Simulation summary

(110)-oriented tetragonal AlTi₅Zn₄ surface (P4/mmm, No. 123), 7.9 Å thick layer
functional: HSE
density of states within about 0.2 eV of the Fermi level: 0.401 states/eV per atom
spin polarisation near the Fermi level: -0.98 %
largest spin moment on one atom: 1.462 μB